DFT results

Formula & Case & Method & Remark & ¹⁴N isotropic hyperfine coupling constant [MHz] & Axial part b of the ¹⁴N hyperfine interaction (A∥ = a$_{iso}$ + 2b) [MHz] & e²Qq/h (¹⁴N) [MHz] & Asymmetry parameter of the electric-field-gradient (EFG) tensor & Spin-up minus spin-down electron count in the atom's Voronoi cell [electrons] & Integrated s spin density inside the atomic PAW sphere [electrons] \\
\hline
AlN & Ge at the Al position complexed with a N interstitial, charge -1, spin 1/2, about Cs symmetry, nucleus: N with 1 N at 1.47 Å, 1 Ge at 1.79 Å and 3 Al at 2.02 to 2.18 Å, part of the defect, 1.79 Å from the atom with the most spin & HSE06 & this charge is never the stable one & -4.49 & 0.30 & 5.36 & 0.39 & -0.008 & -0.002 \\